Mn7Ni (space group Pmmm), +4.5% biaxial strain in the (001) plane by MEAM (force field) → strain energy per atom 13.88 meV atom⁻¹, mean biaxial stress (tension positive) 3.198 GPa
FePd7 (space group Fm-3m), (110) in-plane biaxial strain of +0.75% by SevenNet-0 (machine-learned potential) → strain energy per atom 1.243 meV atom⁻¹, mean biaxial stress (tension positive) 1.746 GPa
CO2-III (space group Cmce), (010) in-plane biaxial strain of +0.75% by r2SCAN+D4 → strain energy per atom 0.086 meV atom⁻¹, mean biaxial stress (tension positive) 0.129 GPa
Ta3WB3 (space group R3m), uniaxial [0001] strain of +2.25%, laterally clamped by MACE-MPA-0 (machine-learned potential) → strain energy per atom 4.817 meV atom⁻¹, uniaxial stress (+ tensile, − compressive) 5.330 GPa
CaZn (space group Cmcm), applied [100]–[010] shear of +2.4% by PET-OMat-S (machine-learned potential) → strain energy per atom 0.847 meV atom⁻¹, shear stress 0.424 GPa
Si4Ge3Sn (space group Pmm2), (010) in-plane biaxial strain of +1.5% by DFT (r2SCAN) → strain energy per atom 5.392 meV atom⁻¹, mean biaxial stress (tension positive) 2.605 GPa
VTi5C6 (space group C2/m), (100) in-plane biaxial strain of +0.75% by MACE-MPA-0 (machine-learned potential) → strain energy per atom 1.987 meV atom⁻¹, mean biaxial stress (tension positive) 4.230 GPa
Cu2HgSnSe2S2 (space group Fmm2), +1.6% biaxial strain in the (001) plane by DFT (r2SCAN) → strain energy per atom 2.216 meV atom⁻¹, mean biaxial stress (tension positive) 1.023 GPa